Relaxed structures from a DFT study of interstitial H in amorphous In-Sn-Zn oxide (In:Sn:Zn = 4:1:1)

They can include metastable forms and reference structures, such as a clean host or a free molecule. Learned potentials proposed many of the starting structures, and made any amorphous part.

A periodic cell (HIn40O90Sn10Zn10, charge -1), relaxed in HSE06:
151
Lattice="12.4089 0 0 0 12.4089 0 0 0 12.4089" pbc="T T T"
O 5.249 10.447 0.023
In 11.361 1.296 0.137
O 1.757 2.27 0.434
O 8.264 5.887 0.394
In 9.787 4.397 0.469
In 4.87 0.138 0.724
In 5.413 8.279 0.691
In 0.882 10.833 0.654
O 7.073 0.352 0.979
O 11.516 3.263 0.987
In 3.429 3.599 1.108
Sn 2.143 7.823 1.163
O 1.768 4.898 1.259
Zn 8.687 7.692 1.298
O 9.813 10.472 1.394
O 2.751 11.61 1.358
O 0.01 0.105 1.618
O 10.7 7.332 1.615
O 6.38 3.453 1.66
O 5.779 6.501 1.783
O 0.72 9.1 1.815
In 7.687 10.941 1.757
O 10.064 1.219 1.933
O 4.065 1.761 1.926
In 8.103 1.968 1.857
O 7.26 8.921 2.004
O 3.824 8.678 2.053
In 1.94 0.982 2.182
In 7.285 5.176 2.354
Zn 10.707 11.902 2.517
O 9.353 4.072 2.591
O 5.192 11.615 2.728
O 2.2 6.832 3.037
In 11.397 8.804 2.975
In 11.264 2.713 3.069
O 3.838 4.477 3.1
O 8.534 6.606 3.085
In 3.316 10.52 3.092
In 4.293 6.593 3.164
H 5.054 12.352 3.335
In 1.585 4.712 3.37
O 1.157 2.519 3.452
In 5.36 2.937 3.498
O 8.225 11.613 3.719
O 7.307 1.854 3.772
In 10.286 5.801 3.781
O 11.912 4.51 3.94
O 11.398 10.736 3.904
O 2.147 12.249 4.013
In 7.567 8.058 4.117
O 9.658 8.64 4.247
O 1.934 9.454 4.188
O 11.823 7.219 4.326
O 6.766 4.44 4.371
O 5.603 7.227 4.641
O 10.327 1.952 4.748
O 4.167 1.998 4.823
Zn 2.244 1.642 4.882
In 1.474 7.614 5.035
In 9.425 10.49 4.99
In 0.787 10.891 5.129
In 7.028 0.227 5.168
Sn 5.088 9.78 5.224
In 8.409 3.127 5.284
O 1.571 5.42 5.399
O 7.219 9.595 5.444
O 9.775 4.728 5.636
O 5.312 11.728 5.799
In 6.236 5.721 5.993
Zn 10.904 8.09 6.035
O 8.099 6.881 6.112
O 0.383 0.25 6.248
O 6.662 2.125 6.208
In 12.089 4.745 6.209
O 0.198 9.033 6.22
O 9.984 11.896 6.288
Sn 10.982 1.213 6.511
In 4.602 2.502 6.748
O 2.85 7.572 6.686
O 4.539 4.625 6.825
O 2.344 10.774 6.784
O 2.449 2.057 6.869
Zn 2.763 5.655 7.133
O 9.589 9.227 7.141
O 5.23 9.335 7.147
O 9.332 2.295 7.212
O 12.031 2.834 7.202
O 11.051 6.441 7.172
O 7.486 12.243 7.305
O 7.478 4.535 7.439
In 7.422 8.421 7.401
Sn 2.122 0.13 7.498
Sn 9.186 5.614 7.471
Zn 1.537 9.157 7.612
O 5.956 6.915 7.901
O 1.013 4.958 7.997
In 5.618 11.244 7.96
In 7.469 1.822 8.109
In 9.116 11.186 8.097
O 4.044 0.33 8.185
In 4.156 8.003 8.447
O 10.712 0.458 8.544
In 1.333 2.975 8.523
O 5.552 2.677 8.712
In 5.662 4.94 8.765
O 7.443 9.963 8.79
O 10.271 4.54 8.923
O 8.776 7.082 8.939
Zn 10.252 8.458 8.877
O 1.034 0.747 9.029
O 3.835 5.923 9.181
O 2.125 8.119 9.184
O 0.568 10.342 9.215
In 10.227 2.483 9.338
In 12.013 5.543 9.555
O 4.581 9.805 9.613
O 10.242 10.326 9.688
O 2.974 2.496 9.802
Sn 11.851 11.871 9.824
O 6.148 12.255 9.805
Sn 4.676 1.273 9.929
O 8.398 1.709 9.915
O 11.705 7.616 9.946
O 6.894 4.964 10.41
Sn 0.915 8.842 10.517
In 6.447 10.059 10.646
O 11.833 2.277 10.683
O 1.193 4.67 10.666
In 7.923 6.716 10.845
In 3.021 5.632 11.031
In 1.838 1.3 11.057
O 3.606 0.117 11.248
Zn 3.662 10.524 11.16
Zn 7.531 0.589 11.278
O 6.478 8.075 11.333
O 0.607 12.131 11.443
O 10.456 12.245 11.373
O 5.717 1.741 11.592
O 10.957 5.543 11.589
O 7.979 10.968 11.73
O 9.388 8.268 11.751
Sn 9.847 10.342 11.751
In 6.446 3.657 11.924
O 4.384 4.282 11.875
O 11.769 9.542 11.864
O 2.164 9.589 11.889
O 0.846 7.286 12.044
Sn 11.241 7.442 12.111
O 8.451 2.905 12.394
Zn 0.581 4.033 12.395
O 3.559 7.127 12.357

A periodic cell (In40O90Sn10Zn10), relaxed in r2SCAN:
150
Lattice="12.4089 0 0 0 12.4089 0 0 0 12.4089" pbc="T T T"
O 3.571 7.073 0.002
In 11.265 1.384 0.159
O 5.473 10.563 0.234
O 1.737 2.249 0.396
In 9.79 4.408 0.534
O 8.242 5.861 0.468
In 5.43 8.197 0.673
In 0.838 10.811 0.735
In 4.979 0.311 0.782
O 7.181 0.45 0.985
O 11.512 3.294 1.105
In 3.388 3.599 1.071
Sn 2.147 7.932 1.148
O 1.711 4.866 1.168
Zn 8.667 7.658 1.347
O 2.809 11.624 1.287
O 0.021 0.17 1.543
O 9.96 10.296 1.483
O 10.675 7.246 1.634
O 6.372 3.463 1.677
In 7.277 10.904 1.716
O 5.744 6.449 1.829
O 10.048 1.205 1.992
O 4.027 1.811 1.955
In 8.114 2.046 1.96
O 3.873 8.738 2.025
O 7.237 8.85 2.051
O 0.781 9.183 2.087
In 1.94 0.988 2.15
Zn 10.752 11.878 2.352
In 7.275 5.193 2.453
O 9.262 4.065 2.651
O 5.378 11.725 2.762
In 11.189 8.87 2.917
O 2.093 6.856 2.966
O 3.727 4.456 3.098
In 4.186 6.561 3.11
In 3.581 10.719 3.07
In 11.263 2.635 3.175
O 8.478 6.705 3.224
In 1.501 4.693 3.299
O 1.136 2.484 3.465
In 5.253 2.944 3.505
O 7.905 11.423 3.722
O 7.192 1.837 3.811
O 11.489 10.848 3.833
In 10.187 5.745 3.896
O 2.128 12.147 3.929
O 11.872 4.482 3.997
In 7.582 8.298 4.207
O 11.664 7.279 4.316
O 6.628 4.431 4.41
O 9.574 8.976 4.399
O 2.933 9.341 4.497
In 6.274 0.062 4.67
O 5.234 7.271 4.747
O 10.302 1.739 4.783
O 4.152 1.817 4.839
In 9.52 10.997 4.823
Zn 2.159 1.604 4.925
In 1.447 7.608 4.898
In 0.795 10.983 5.127
O 1.583 5.462 5.328
In 8.232 2.961 5.444
O 4.944 11.181 5.605
O 9.724 4.545 5.658
Sn 4.506 9.026 5.731
O 6.645 9.183 5.791
In 6.196 5.761 5.999
Zn 10.883 8.189 6.003
O 0.331 9.052 6.003
O 0.537 0.497 6.093
O 8.129 6.801 6.085
In 12.142 4.733 6.221
O 6.516 1.82 6.257
O 10.463 11.666 6.436
O 2.931 7.638 6.521
Sn 11.035 1.212 6.593
In 4.578 2.495 6.784
O 4.511 4.639 6.842
O 2.172 10.844 6.785
O 2.442 2.204 6.921
O 7.619 11.962 7.002
Zn 2.813 5.717 7.053
O 11.056 6.404 7.129
O 9.257 2.146 7.243
O 9.637 9.077 7.269
O 11.991 2.875 7.351
O 7.43 4.474 7.361
Sn 9.187 5.518 7.433
Sn 2.156 0.23 7.498
In 7.551 8.258 7.534
Zn 1.655 9.133 7.574
O 4.585 9.453 7.638
In 5.711 11.188 7.677
O 1.084 5.04 7.941
O 5.924 6.926 7.939
O 4.11 0.368 8.039
In 7.425 1.423 8.125
In 9.169 11.039 8.065
O 10.733 0.452 8.613
In 1.377 3.074 8.644
O 5.618 2.662 8.732
In 5.701 4.861 8.78
O 7.366 9.904 8.781
O 10.228 4.515 8.937
O 1.028 0.741 9.046
O 8.796 6.991 8.959
In 4.266 7.931 9.024
Zn 10.303 8.381 8.956
O 0.524 10.222 9.147
O 2.11 8.028 9.156
O 3.885 5.865 9.311
In 10.201 2.466 9.361
In 11.992 5.536 9.471
O 6.212 12.256 9.531
O 3.025 2.433 9.84
O 10.238 10.282 9.751
Sn 11.876 11.794 9.84
Sn 4.735 1.229 9.889
O 8.415 1.598 9.923
O 11.728 7.567 9.981
O 4.515 9.594 10.221
O 6.956 4.926 10.422
Sn 0.949 8.818 10.525
O 1.169 4.552 10.56
In 6.47 10.133 10.674
O 11.806 2.318 10.758
In 7.964 6.676 10.886
In 1.883 1.186 11.068
In 2.951 5.566 11.117
O 3.716 0.104 11.27
O 6.55 8.08 11.356
O 0.762 11.917 11.369
Zn 7.727 0.693 11.456
O 10.547 12.18 11.47
O 5.804 1.695 11.564
O 10.987 5.465 11.588
Zn 3.682 10.576 11.628
O 9.407 8.209 11.77
Sn 9.872 10.282 11.827
O 8.024 10.981 11.798
In 6.474 3.645 11.95
O 4.403 4.241 11.862
O 11.815 9.466 11.92
O 2.143 9.499 12.031
O 0.878 7.227 12.068
Sn 11.262 7.365 12.133
Zn 0.503 3.958 12.313
O 8.52 2.85 12.405
